Calculated properties

[GGA-PBEsol] Rb2Pb2STe2 (space group C2/m) (remark: doubtful): static ε_r = 16.2
[GGA-PBEsol] MgHg6Se5Te2 (space group R3m): calculated energy gap = 0.00 eV